Simulation summary

r2SCAN predicts that the NbTa₃C (110) surface in No. 12 (d_slab = 9.4 Å) has a WF of 3.50 eV.
r2SCAN predicts that the (010) surface of ScPd6Ga2 in C2/m (9.0 Å film) has a WF of 4.46 eV.
HSE06 gives the GaV₄GeC₂ (112̄0) surface in No. 187 (d_slab = 5.9 Å) a WF of 4.02 eV.
PBEsol predicts that a (100) film of YPd2Ga (about 7 Å thick) has a WF of 4.40 eV.
WC gives the (100) surface of HfSnSe2Te2 in C2/m (12.4 Å film) a WF of 5.52 eV.
vdW-DF3-opt2 predicts that the GaCa₅ (110) surface in No. 123 (d_slab = 7.9 Å) has a WF of 3.06 eV.
r2SCAN predicts that a film, in (101̄0) orientation, of CoTiGe (≈10-Å-thick layer, indices in the ordered crystal's lattice basis) has a WF of 4.78 eV.
r2SCAN gives a film, in (110) orientation, of BiAgMg (approximately 12 Å thick) a WF of 4.08 eV.
PBEsol predicts that the Au₂PrSi₂ (100) surface in No. 139 (d_slab = 4.2 Å) has a WF of 4.18 eV.
rVV10 predicts that a sheet of CuBi in Pmma (1 layer) has a WF of 3.99 eV.
LDA gives the CuNiBa₂ (112̄0) surface in No. 160 (d_slab = 4.3 Å) a WF of 1.78 eV.
r2SCAN predicts that the Ga₂Ag₂Mg₂Ba (101̄1) surface in No. 166 (d_slab = 3.9 Å) has a WF of 3.55 eV.
LDA gives the Pd₃Pt₄Ir (100) surface in No. 139 (d_slab = 9.7 Å) a WF of 5.70 eV.
HSE06 gives a film, in (101̄1) orientation, of Zr₃O₂ (about 12 Å thick, with hafnium in place of the outermost zirconium) (remark: doubtful: this k-mesh is coarse for a metal) a WF of 2.94 eV.
r2SCAN+SOC gives the MoTa₂Ti (010) surface in No. 71 (d_slab = 9.2 Å) a WF of 4.75 eV.
r2SCAN predicts that a (0001) film of CrAl3 (about 9 Å thick, with Zn for the outermost Al) has a WF of 4.43 eV.
HSE06 gives a film, in (110) orientation, of AlPt₂Ti (about 8 Å thick, with gallium in place of the outermost aluminum) (remark: doubtful) a WF of 4.45 eV.
MGGAC predicts that the PdSbF₆ (001) surface in No. 225 (d_slab = 8.3 Å) has a WF of 6.53 eV.
r2SCAN+SOC predicts that the Rh₃Ir (110) surface in No. 47 (d_slab = 6.6 Å) has a WF of 5.15 eV.
HSE06 predicts that the Sn₄CdSe₅ (001) surface in No. 139 (d_slab = 14.7 Å) (remark: doubtful: this k-mesh is coarse for a metal) has a WF of 4.21 eV.
LDA predicts that the ZnLaAsN (112̄0) surface in No. 186 (d_slab = 8.0 Å) has a WF of 4.21 eV.
HSE06 gives the Sn₅AuSb₄ (100) surface in No. 139 (d_slab = 6.4 Å) (remark: doubtful) a WF of 4.50 eV.
LDA gives the Ge₃C₂ (110) surface in No. 44 (d_slab = 4.9 Å) a WF of 4.68 eV.
r2SCAN gives the (11-20) surface of Y4ZnC2Bi in P-6m2 (3.6 Å film) a WF of 2.35 eV.
HSE06 predicts that the (100) surface of TaNbIn in I4mm (8.7 Å film) has a WF of 3.70 eV.
HSE06 predicts that the (110) surface of RuNi4 in I4/m (7.9 Å film) has a WF of 4.63 eV.
r2SCAN gives the MoTiNb₂C₄ (100) surface in No. 119 (d_slab = 11.0 Å) a WF of 3.74 eV.
PBEsol gives the BiTiSe₂ (112̄0) surface in No. 187 (d_slab = 5.2 Å) a WF of 4.38 eV.
r2SCAN predicts that a (110) film of Zr3Fe2Rh (about 9 Å thick ({110} on the underlying cubic axes), with Co for the outermost Fe) (remark: doubtful) has a WF of 3.96 eV.
HSE06 gives the InNb₄B₂P (112̄0) surface in No. 187 (d_slab = 4.9 Å) a WF of 4.04 eV.
r2SCAN+SOC gives the (110) surface of Ta3Pt4 in I4/mmm (4.7 Å film) a WF of 4.67 eV.
PBEsol predicts that a film, in (110) orientation, of ZnSrBa₂ (approximately 8 Å thick) has a WF of 2.49 eV.